Simulation summary

Task: estimate the DD-PBE0 result for O interstitial in amorphous In-Zn-O (In:Zn = 5:1) (at the position where it settles into a peroxide moiety at charge 0, one O bridging In atoms at 2.12 and 2.19 Å, the other bridging In atoms at 2.18 and 2.42 Å) (remark: a learned potential made the glass; not checked against measurements, and a related check on crystals missed; one site in one model).
Answer: (-2/0) charge transition level below the CBM 0.51 eV and (-2/0) charge transition level above the VBM 2.09 eV

Task: estimate the rev-vdW-DF2//r²SCAN+rVV10 result for Cu(111) + 4.6 N/nm² (adsorbed on the bare surface) (0.66 nm² supercell) (remark: a rebuilt layer, which a real surface needn't reach; r2SCAN+rVV10 missed its lab check on level shifts).
Answer: E_vac − EF 5.32 eV and Φ(modified) − Φ(unmodified) 0.26 eV

Q: What does r²SCAN give for scandium-doped HfO₂ in the polar Pca2_1 phase, Sc on 12.5% of cation sites with compensating V_O on 3.12% of O sites (single-domain (111) epitaxial film at -2% in-plane biaxial strain, single Hf₂₈Sc₄O₆₂ SQS, 1 ∥ long axis, 3 ∥ polarization defined relative to the fluorite phase) (remark: not checked against measurements)?
A: The C44 is 82 GPa, the C55 is 64 GPa and the C66 is 109 GPa.

Task: estimate the LAK on r²SCAN geometries result for a Zn atom (bonded to 4 O; 2.61 Å from the defect) at interstitial H (charge +1; as a hydroxyl; nearest metals In at 2.6 Å, Zn at 2.6 Å, In at 2.6 Å, Ga at 2.7 Å and Zn at 2.9 Å) in a-InGaZnO₄ cooled at a rate of 3 × 10¹² K/s (remark: such values missed their lab check; a learned potential made the glass; includes a lasting rearrangement of the glass).
Answer: zinc-67 quadrupolar coupling C_Q 17.0 MHz

Q: What does RPBE give for a Ge-vacancy complex in fcc iridium in Fm3̄m (at the lowest point of the migration energy curve) (remark: the same calculation in PBEsol missed its lab check)?
A: The lowest principal value of the force dipole tensor (positive when it dilates the crystal) is -10.3 eV, the intermediate principal elastic dipole component (sign convention: positive = expansive) is -9.0 eV and the largest eigenvalue of the defect force-dipole tensor (positive when the defect expands the lattice) is -8.7 eV.

Q: What does r²SCAN+rVV10//rev-vdW-DF2 give for the reaction Ni(acac)2* → Ni(CH3C(O)CC(CH3)O)(acac)* + H* on Al/Ni-terminated NiAl(110) precovered with 21.9 Ni per nm² (1.64 nm² cell, acac: acetylacetonate) (remark: the same calculation in rev-vdW-DF2 missed its lab check on clean surfaces' barriers; may include the slab's own magnetism; the program warned about an electronic state; the surface itself rearranges)?
A: The energy barrier for the surface reaction from the adsorbed initial state is 1.01 eV.

Task: estimate the transition-state theory on rev-vdW-DF2//r²SCAN+rVV10 result for the reaction HfCl4 → HfCl3* + Cl* at a full inhibitor layer of HCOOH (bound by HCOOH → CHO2* + ½ H2; 7.4 per nm²), less one molecule per cell, on clean W(110) surface (1.48 nm² supercell, gas pressure 10 Pa) (remark: not checked against measurements; with estimated vibrations).
Answer: Ea(from adsorbed state, 250 °C) in the Arrhenius rate law 1.08 eV, log10(k/s⁻¹) from the adsorbed state at 250 °C 2.7, log10 kr (reverse reaction, kr in s⁻¹) at 250 °C 12.0 and log10 of the forward turnover frequency in s⁻¹ at 250 °C, neglecting the reverse reaction 2.5

Q: What does PBE0-D3(BJ) on r²SCAN+rVV10 geometries give for the reaction Si-O + HCl → Si-Cl + H-O of one molecule with one Si-O bond in amorphous Si₃₆O₇₅H₆ cell representing SiO₂ with one OH per six silicon atoms (for one representative 1.59 Å Si–O bond, attacked Si coordinated by 4 O, leaving O by 2 Si, Si–O–Si angle 172°) (remark: barely checked against measurements; the glass is a bond-switching model; probably about 0.2 eV too low, to judge by coupled cluster on molecules; the attacked bond doesn't fully break)?
A: The saddle-point energy (isolated molecule + pristine glass taken as zero) is 1.63 eV and the Ea (from the molecule's lowest state next to the bond) is 1.44 eV.

Q: What does ωB97M-V/SMD//B3LYP-D4 with no outer waters give for the uncharged aqueous species [Ba(HO₂)(OH)(H₂O)₆] (distorted dodecahedral, singlet, ligand bound by 1 O, protonated at O; ligand, in any protonation state: peroxide)?
A: The highest occupied molecular orbital (HOMO) energy is -8.952 eV, the LUMO level (possibly a diffuse orbital) is 0.392 eV, the continuum solvation energy is -213.4 kJ/mol and the total dipole μ_tot is 15.82 D.

Task: estimate the BEEF-vdW on rev-vdW-DF2 geometries result for an ordered monolayer of the thiol C6H6S (R-SH → RS* + ½ H2, R = phenyl) on unfunctionalized TiN(100) (4.48 × 10¹⁴ molecules/cm², 2 per cell) (remark: not checked against measurements).
Answer: energy change per molecule on reaction of the gas with the uncoated surface (negative if energy is released) -0.92 eV and WF of the uncoated surface 3.14 eV

Q: What does r²SCAN+rVV10 give for an inhibitor layer of acetylacetone (enol) (bound by Hacac + NH2* → C5H7O2* + NH3) on amorphous Si₃N₄ with 4.3×10¹⁴ cm⁻² NH₂ and 4.3×10¹⁴ cm⁻² NH (surface cell area 1.16 nm²) (remark: this method missed its lab check on layers' densities and losses; one patch of a glass that a learned potential made; the slab has a lower form; this layer may not form)?
A: The reaction energy per newly adsorbed molecule as the surface density rises from 0 to 0.9 molecules/nm² is -0.43 eV, the reaction energy per newly adsorbed molecule as the surface density rises from 0.9 to 1.7 molecules/nm² is -0.32 eV, the reaction energy per newly adsorbed molecule as the surface density rises from 1.7 to 2.6 molecules/nm² is -0.39 eV, the reaction energy per newly adsorbed molecule as the surface density rises from 2.6 to 3.4 molecules/nm² is -0.05 eV and the reaction energy per newly adsorbed molecule as the surface density rises from 3.4 to 4.3 molecules/nm² is 1.88 eV.

Q: What does harmonic transition-state theory on RPBE//rev-vdW-DF2 give for the decomposition of H₂O* to OH* + H* over Mo(110) in the presence of coadsorbed cyclopentadienyl (Cp) at 2.3 nm⁻² (supercell area of 1.75 nm²) (remark: any barrier to entering the layer is left out)?
A: The log10(reaction probability per collision from the gas) at 300 °C, site blocking by the layer ignored is -5.3.

Task: estimate the HSE result for wurtzite AlN with B on 16.7% of the cation sites and Gd on 16.7% of the cation sites (stress-free, one quasi-random Al32B8Gd8N48 cell, single domain) (remark: not checked against measurements).
Answer: e33 1.66 C/m2, e31 -0.43 C/m2, e15 -0.38 C/m2 and effective thin-film piezoelectric coefficient e31,f -1.10 C/m2

Q: What does HSE06 on r²SCAN+rVV10 geometries give for orthorhombic antipolar ZrO₂ (space group No. 61, Pbca) containing lutetium on 6.25% of its cation sites and charge-balancing oxygen vacancies on 1.56% of its O sites (unstressed, disorder represented by a single Zr₃₀Lu₂O₆₃ quasirandom cell) (remark: not checked against measurements)?
A: The energy of the highest filled state with respect to the polar Pca2_1 phase's, with the anions as the alignment reference is -0.10 eV and the conduction-band offset relative to the polar Pca21 phase (anion-aligned) is -0.03 eV.

Q: What does transition-state theory with Eckart tunneling on ωB97M-V//ωB97X-D3(BJ) give for gas-phase ligand exchange between MoOCl₄ and Si₂H₆ to form MoH(O)Cl₃ and SiH₃SiH₂Cl (remark: not checked against measurements; part of the path wasn't followed, so the barrier may be higher)?
A: The log10(k∞/cm³ molecule⁻¹ s⁻¹) at 100 °C is -24.3, the log10(k∞/cm³ molecule⁻¹ s⁻¹) at 200 °C is -22.2, the log10(k∞/cm³ molecule⁻¹ s⁻¹) at 300 °C is -20.8 and the log10(k∞/cm³ molecule⁻¹ s⁻¹) at 400 °C is -19.8.

Task: estimate the transition-state theory on rev-vdW-DF2 on r²SCAN+rVV10 geometries result for one NH3 molecule in BPSG with an atomic ratio B:P:Si = 3:2:14 (modeled as Si₂₈B₆P₄O₇₅) (remark: not checked against measurements; the glass is a bond-switching model; uncertain by an order of magnitude or more; a real film may be far more permeable; in some cells a lower path may be missing, or the barrier is only a lower bound for its path).
Answer: log10 permeability in mol/(m s Pa) at 200 °C (dilute-gas limit, median of 5 cells) -21.0, log10 permeability in mol/(m s Pa) at 400 °C (dilute-gas limit, median of 5 cells) -19.3 and log10 permeability in mol/(m s Pa) at 900 °C (dilute-gas limit, median of 5 cells) -17.5